Calculated properties

amorphous indium gallium oxide with an atomic In:Ga ratio of 2:1, In atom (bonded to 5 O; to 6 O without the defect; 2.77 Å from the defect) at interstitial H (charge +1; as a hydroxyl; nearest metals In at 2.3 Å, In at 2.5 Å, In at 2.8 Å, In at 2.8 Å and In at 2.8 Å) by HSE06 on r2SCAN geometries (remark: such values missed their lab check, which had only other elements; a learned potential made the glass) -> quadrupole coupling C_Q of ¹¹⁵In -301 MHz
amorphous In-Zn oxide (In:Zn = 2:1), In atom (bonded to 6 O; 3.76 Å from the defect) at an O vacancy holding one H (charge +1; as H on metal; the missing O was bonded to 3 In; nearest metals In at 2.1 Å, In at 2.2 Å, In at 2.5 Å, Zn at 3.1 Å and Zn at 3.1 Å) by LAK on r2SCAN geometries (remark: such values missed their lab check, which had only other elements; a learned potential made the glass) -> quadrupole coupling C_Q of ¹¹⁵In 201 MHz
In-Ga-Zn oxide (amorphous, 10:1:1 metal atomic ratio), In atom (bonded to 5 O at 2.10 to 2.28 Å), pristine structure from quench run 5 by HSE06 on r2SCAN geometries (remark: such values missed their lab check, which had only other elements; a learned potential made the glass) -> quadrupole coupling C_Q of ¹¹⁵In 223 MHz
amorphous indium zinc oxide with an atomic In:Zn ratio of 5:1, In atom (bonded to 4 O; 3.07 Å from the defect) at interstitial H (charge +1; as a hydroxyl; nearest metals In at 2.6 Å, In at 2.7 Å, In at 2.8 Å, In at 2.9 Å and In at 3.1 Å) by r2SCAN (remark: such values missed their lab check, which had only other elements; a learned potential made the glass) -> quadrupole coupling C_Q of ¹¹⁵In 197 MHz, field-gradient asymmetry η 0.82